nickel oxide (NiO) (R-3m)
functional: RPBE
largest spin moment on one atom: 1.372 μB
observed: ordered moment 2 μB (rhombohedral, for Ni, neutron diffraction)